| compound | space group | case | functional | remark | result |
|---|---|---|---|---|---|
| orthorhombic PdCu5 | No. 65 | - | PBEsol | - | density of states within about 0.2 eV of the Fermi level 0.318 states/eV per atom |
| hexagonal SnAs | No. 194 | at the lattice parameters of AlAs | PBEsol | - | density of states within about 0.2 eV of the Fermi level 0.280 states/eV per atom; mean Fermi velocity 9.867 10⁵ m/s |
| FePt2Ni | P4/mmm | +1% biaxial strain in the (001) plane | HSE03 | - | density of states within about 0.2 eV of the Fermi level 0.314 states/eV per atom; spin polarisation near the Fermi level -48.90 %; largest spin moment on one atom 3.751 μB; energy relative to the unstrained cell 2.540 meV/atom; mean in-plane stress, positive in tension 2.930 GPa |
| Ni2Al | Cmc21 | - | rMS-RPBEl | - | density of states within about 0.2 eV of the Fermi level 0.740 states/eV per atom |
| tetragonal Ti2FeIr2PdAl2 | No. 115 | under biaxial strain of -1% in the (001) plane | HSE12s | - | density of states within about 0.2 eV of the Fermi level 0.328 states/eV per atom; spin polarisation near the Fermi level 16.08 %; largest spin moment on one atom 2.975 μB |
| monoclinic Nb4C2SeSTe2 | No. 8 | under biaxial strain of +1% in the (100) plane | vdW-DF-C09 | doubtful | density of states within about 0.2 eV of the Fermi level 0.188 states/eV per atom |
| tetragonal La4Cu3Zn | No. 123 | at 8 GPa | PBEsol | - | density of states within about 0.2 eV of the Fermi level 1.069 states/eV per atom |
| tetragonal Fr2ZnF5 | No. 123 | ε_[110] = +1%, uniaxial | r2SCAN | doubtful: the average over energy may be far from the value at the Fermi level itself, and can even change the other way | density of states within about 0.2 eV of the Fermi level 0.881 states/eV per atom |
| Si3C2 | Cm | - | GFN1-xTB (tight binding) | - | density of states within about 0.2 eV of the Fermi level 0.217 states/eV per atom |
| tetragonal TaRh2Ga | No. 123 | at the lattice parameters of VRh2Ga | PBEsol | - | density of states within about 0.2 eV of the Fermi level 0.421 states/eV per atom; mean Fermi velocity 6.829 10⁵ m/s; Drude plasma energy (mean over directions) 6.658 eV; Drude plasma energy (in the basal plane) 6.626 eV; Drude plasma energy (along c) 6.720 eV; resistivity times mean free path, ρλ (mean over directions) 8.467 10⁻¹⁶ Ω m² |
| CoPdNi2 | R3m | +2.4% biaxial strain in the (0001) plane | rMS-RPBEl | - | density of states within about 0.2 eV of the Fermi level 1.144 states/eV per atom; mean Fermi velocity 2.961 10⁵ m/s; spin polarisation near the Fermi level -69.29 %; largest spin moment on one atom 1.966 μB |
| orthorhombic TaSi | No. 63 | - | LDA | - | density of states within about 0.2 eV of the Fermi level 0.530 states/eV per atom; mean Fermi velocity 5.361 10⁵ m/s |